Computed values

r²SCAN predicts that niobium chromium silicide (NbCrSi) in Pnma, orthorhombic has an electrons per atom (filled shells, Nb 4d) of 4.4, a band centre from the Fermi level (filled shells, Nb 4d) of -2.61 eV, an electrons per atom (filled shells, Cr 3d) of 5.1, a band centre from the Fermi level (filled shells, Cr 3d) of -2.30 eV, an electrons per atom (filled shells, Si 3p) of 3.0 and a band centre from the Fermi level (filled shells, Si 3p) of -3.71 eV.
r2SCAN+rVV10 gives ordered HgTe0.2Se0.8 in P3m1, trigonal an electrons per atom (filled shells, Se 4p) of 4.9 and a band centre from the Fermi level (filled shells, Se 4p) of -2.98 eV.